DFT results

B$_2$CO (I$\bar{4}$2d) by DFT (r2SCAN) → static dielectric constant 13.2
CdF$_4$Sr (I4$_1$/a) by DFT (PBEsol) → static dielectric constant 10.5
KNbO$_6$Sc$_2$ (R3) by DFT (r2SCAN) → static dielectric constant 17.2
Ge$_3$Mg$_4$N$_8$Sn (P1) by DFT (PBEsol) → static dielectric constant 9.6
RbTaSCl4 (C2) by DFT (PBEsol) → static dielectric constant 8.0
SrCaO2 (P4/mmm) by DFT (PBEsol) → static dielectric constant 30.3
Be$_3$CdSe$_2$Te$_2$ (Fmm2) by DFT (PBEsol) → static dielectric constant 9.7
KBrCl2 (R-3m), +4.5% shear strain between [1-100] and [0001] by DFT (PBEsol) → static dielectric constant 6.0
Mg3SSeTe (Imm2) by DFT (PBEsol) → static dielectric constant 7.6
AgAlSe$_4$Si (I$\bar{4}$), +1% uniaxial strain along [001] by DFT (PBEsol) → static dielectric constant 9.8
Ga2Te5 (I4/m), -1.2% uniaxial strain along [001] by DFT (r2SCAN) → static dielectric constant 21.5
CsLiMgO$_2$ (C2/m) by DFT (r2SCAN) → static dielectric constant 10.7
barium aluminum niobate (Fm$\bar{3}$m), at 6 GPa by DFT (PBEsol) → static dielectric constant 22.3
In2Al3P4As (Imm2) by DFT (PBEsol) → static dielectric constant 12.1
Cu2InAlO4 (P2/m) by DFT (PBEsol) (remark: doubtful) → static dielectric constant 9.5
aluminum arsenate (Cmmm) by DFT (PBEsol) → static dielectric constant 11.9
Au$_2$Br$_4$CsRb$_5$ (C2/m), -0.5% biaxial strain in the (001) plane by DFT (PBEsol) → static dielectric constant 5.8
Ca$_4$Po$_3$Te (Pm$\bar{3}$m) by DFT (r2SCAN) → static dielectric constant 12.5
F$_2$Ge$_4$KMg$_2$NaO$_{10}$ (C2/m) by DFT (PBEsol) → static dielectric constant 7.2
BrClILi$_3$ (Cc), +1.5% biaxial strain in the (100) plane by DFT (PBEsol) → static dielectric constant 5.1
MgGeZn2SO3 (Pmm2) by DFT (PBEsol) → static dielectric constant 11.8
BrCdClO$_2$Sr$_2$ (I4mm) by DFT (PBEsol) → static dielectric constant 22.6
CaMg$_2$Se$_3$ (Immm) by DFT (PBEsol) → static dielectric constant 18.4
Ag$_2$Lu$_2$SSe$_3$ (Cm), at 2 GPa by DFT (r2SCAN) → static dielectric constant 13.6